Calculated properties

At the r2SCAN+rVV10 level, AlCl3 adsorbate on hydroxylated α-phase Al2O3(0001) with surface densities of 5.1 nm⁻² terminal OH and 5.1 nm⁻² bridging OH (undissociated, 0.73 molecules/nm²) (remark: a bond of the surface opens) shows a d_min(Cl_ads-Al_surf) of 2.37 Å, a d_min(Al_ads-O_surf) of 1.86 Å and a largest Al-Cl bond length change upon adsorption of 0.312 Å.